DFT results

crystal & space group & case & theory & result \\
\hline
HfVSe4 & No. 10 & on the lattice of HfTaSe4 & PBE+D3(BJ) & mean distance to the nearest neighbour 2.560 Å; mean distance from the V site to its 6 nearest neighbours 2.542 Å \\
AgAlS2 & R3m & - & DFT (PBEsol) & energy relative to the I-42d structure 45.78 meV/atom \\